Crystal  Space group  Case  Method  Remark  Result
ZrPt₂SSe₅  Cm  -  r2SCAN+D3(BJ)  -  directional harmonic mean hole mass ⟨1/mh*⟩⁻¹ 0.865 m_e
Pb₂CdBeS₄ (lead cadmium beryllium sulfide)  P3m1  -  r2SCAN+rVV10  -  directional harmonic mean hole mass ⟨1/mh*⟩⁻¹ 1.064 m_e
Te2O2SeS  Pm  -2% biaxial strain in the (001) plane  rev-vdW-DF2  doubtful: it relaxed to a cell whose proportions differ from the given one's by over 8%  directional harmonic mean hole mass ⟨1/mh*⟩⁻¹ 0.609 m_e; median optical transition energy 3.381 eV; E_strain 4.577 meV per atom; average in-plane stress (σxx + σyy)/2 (tensile > 0) -1.885 GPa
C₂H₁₀N₂Se₅  P2₁2₁2  -  rVV10  -  directional harmonic mean hole mass ⟨1/mh*⟩⁻¹ 2.396 m_e
Cu₃TaS₃Te  R3m  ε_[11̄00] = -2%, uniaxial  SCAN+rVV10  -  directional harmonic mean hole mass ⟨1/mh*⟩⁻¹ 0.633 m_e
methyl cyanide  P2₁/c  1.5 GPa  HSE06+D3(BJ)  doubtful  directional harmonic mean hole mass ⟨1/mh*⟩⁻¹ 3.918 m_e
Ba₂Sb₂O₇  C2/m  -  r2SCAN meta-GGA  doubtful  directional harmonic mean hole mass ⟨1/mh*⟩⁻¹ 1.917 m_e
C₅H₁₂N₂S  P2₁/c  2 GPa  MS0  -  directional harmonic mean hole mass ⟨1/mh*⟩⁻¹ 3.242 m_e